Simulation summary

- Tl2PmTbSe4 in P2/m: r2SCAN+rVV10 electron DOS effective mass 1.3 m₀, electron effective density of states (Nc) at 300 K 3.9e+19 cm⁻³, ΔE to next CB 0.08 eV, effective mass of holes 0.28 m₀, hole DOS effective mass 0.30 m₀, effective density of states in the valence band at 300 K 4e+18 cm⁻³
- CaY₇ in Fm3̄m, cubic: r2SCAN (remark: metallic, and in good metals electrons carry most of the heat) Pugh ratio (K/G) 1.53, longitudinal sound velocity vL 4.14 km/s, S-wave velocity VS 2.45 km/s, vm 2.71 km/s, Debye temperature TD 248 K, minimum phonon thermal conductivity 0.47 W/mK
- La₂MgCu in P4/mmm, tetragonal: r2SCAN (remark: metallic, and in good metals electrons carry most of the heat) Pugh ratio (K/G) 2.54, longitudinal sound velocity vL 3.40 km/s, S-wave velocity VS 1.73 km/s, vm 1.94 km/s, Debye temperature TD 191 K, minimum phonon thermal conductivity 0.42 W/mK
- TbNiSn in Pnma, orthorhombic: r2SCAN density of states at the Fermi energy 0.56 per eV per atom
- YPt₂Ga in P6₃/mmc, hexagonal: r2SCAN yttrium 4d occupation number per atom 2.0, centroid of the occupied Y 4d PDOS (EF = 0) -2.95 eV, platinum 5d occupation number per atom 9.0, centroid of the occupied Pt 5d PDOS (EF = 0) -3.45 eV, gallium 4s occupation number per atom 1.2, centroid of the occupied Ga 4s PDOS (EF = 0) -7.11 eV
- iridium (Ir) in P4₂/mnm, tetragonal: r2SCAN ρ_calc 22.1 g/cc [experiment: Ir (fcc, Fm-3m): density = 22.42 g/cm³ (293 K)]
- Zr₂CoIr₂CuAl₂ in P4̄m2, tetragonal: r2SCAN average Bader volume of Zr 12.3 Å^3, average Bader volume of Co 14.9 Å^3, average Bader volume of Ir 26.8 Å^3, average Bader volume of Cu 14.7 Å^3, average Bader volume of Al 7.5 Å^3
- SrIrPdGaSn in P4/nmm: r2SCAN avg. Bader charge (Sr) 1.42 e, avg. Bader charge (Ir) -0.99 e, avg. Bader charge (Pd) -1.03 e, avg. Bader charge (Ga) 0.22 e, avg. Bader charge (Sn) 0.39 e